Calculated properties

When Mo<sub>2</sub>N<sub>3</sub>W (Cm, monoclinic) is calculated with optB88-vdW, the density of states within about 0.4 eV of the Fermi level is 0.467 states/eV per atom.